Formula & Symmetry & Functional & V/N [Å³/atom] \\
\hline
Ga₂O₅Sb & Cmcm, orthorhombic & r2SCAN+rVV10 & 12.3 \\
MgTi3C2N2 & R-3m & r2SCAN & 10.0 \\